Simulation summary

Compound	Space group	Functional	V/N [Å³ per atom]
Gd7Sc8OsO16	R3m, rhombohedral	r2SCAN	16.8